DFT results

Task: estimate the r²SCAN result for LaPtBe (space group #109).
Answer: enthalpy of formation -0.81 eV per atom

Q: What does r²SCAN give for GdCo2In (space group #51)?
A: The enthalpy of formation is -0.27 eV per atom.

Q: What does r²SCAN give for HgPdV2S4 (space group #12) (NSP calculation)?
A: The enthalpy of formation is -0.71 eV per atom.

Q: What does r2SCAN+U give for TbMnWO6 (space group #4)?
A: The enthalpy of formation is -2.69 eV per atom.

Q: What does GGA-PBE give for Cs4CoO4 (space group I-42m)?
A: The enthalpy of formation is -1.18 eV per atom.

Experiment gives KAlH4 (Pnma) a formation enthalpy of -183.7 kJ/mol (single crystal, 298 K).
Q: What does HSE give for KAlH4 (space group #141)?
A: The enthalpy of formation is -0.23 eV per atom.

In the lab, NiH (Fm-3m) shows a formation enthalpy of -4.4 kJ/mol.
Q: What does r²SCAN give for NiH (space group #216)?
A: The enthalpy of formation is -0.01 eV per atom.

Task: estimate the r2SCAN+D4 result for LuH2(BH4) (space group #50).
Answer: enthalpy of formation -0.42 eV per atom

Q: What does r²SCAN give for Pd4CuZn3 (space group #123) (NSP calculation)?
A: The enthalpy of formation is -0.50 eV per atom.

Q: What does GGA-PBE give for NaRhS2 (space group #166)?
A: The enthalpy of formation is -0.76 eV per atom.

Task: estimate the r²SCAN result for Ba5Ti3O11 (space group #44).
Answer: enthalpy of formation -3.26 eV per atom

Q: What does r²SCAN give for RbNdBeO3 (space group #194)?
A: The enthalpy of formation is -2.78 eV per atom.

Q: What does r²SCAN give for MnFePd3 (space group #141)?
A: The enthalpy of formation is -0.28 eV per atom.

Q: What does r²SCAN give for NaCa2Fe3O9 (space group P-3c1)?
A: The enthalpy of formation is -1.99 eV per atom.

Q: What does r²SCAN give for Li4SeO5 (space group #15)?
A: The enthalpy of formation is -1.73 eV per atom.

Measurements on SrI2 (Pbca) find a formation enthalpy of -135.5 kcal/mol, or -1.959 eV/atom (298 K).
Task: estimate the r2SCAN+rVV10 result for SrI2 (space group #29).
Answer: enthalpy of formation -1.93 eV per atom

Task: estimate the r²SCAN result for Ni3PbBiS2 (space group #166).
Answer: enthalpy of formation -0.33 eV per atom

In experiments on Cu2O(SO4) (C2/m), the formation enthalpy is -1.213 eV/atom (single crystal, 298 K).
Q: What does r2SCANh give for Cu2O(SO4) (space group Fddd)?
A: The enthalpy of formation is -1.12 eV per atom.

Q: What does r2SCAN+rVV10 give for LiYSiSe4 (space group #40)?
A: The enthalpy of formation is -1.31 eV per atom.

Experiment gives TiB2 (P6/mmm) a formation enthalpy of -292.9 kJ/mol (298 K).
Task: estimate the GGA-PBE result for TiB2 (space group #166).
Answer: enthalpy of formation -0.68 eV per atom

Task: estimate the r²SCAN result for V3GeN (space group #63).
Answer: enthalpy of formation -0.80 eV per atom

Task: estimate the HSE result for KTlTe2 (space group #140).
Answer: enthalpy of formation -0.62 eV per atom

Task: estimate the r²SCAN result for Rb6Fe2O5 (space group Cm).
Answer: enthalpy of formation -1.41 eV per atom

Q: What does r²SCAN give for Cr3AlB2 (space group #25) (NSP calculation)?
A: The enthalpy of formation is -0.20 eV per atom.

Task: estimate the r²SCAN result for W2Re3Co3B4 (space group #6).
Answer: enthalpy of formation -0.21 eV per atom

Task: estimate the optB86b-vdW result for Tl2AgAuS2 (space group P-1).
Answer: enthalpy of formation -0.22 eV per atom

Q: What does r²SCAN give for Na(NH3)BH4 (space group Cc)?
A: The enthalpy of formation is -0.35 eV per atom.

Task: estimate the HSE result for Mn2SnSeS3 (space group #38).
Answer: enthalpy of formation -0.84 eV per atom

Q: What does r2SCAN+U give for Mg5Ni4O6(OH)3F3 (space group #156)?
A: The enthalpy of formation is -2.23 eV per atom.

Task: estimate the GGA-PBE result for NaY2F7 (space group #36).
Answer: enthalpy of formation -3.81 eV per atom

Q: What does GGA-PBE give for ScTi3H6 (space group #166)?
A: The enthalpy of formation is -0.47 eV per atom.

Q: What does r²SCAN give for AlRuO4 (space group #12)?
A: The enthalpy of formation is -1.96 eV per atom.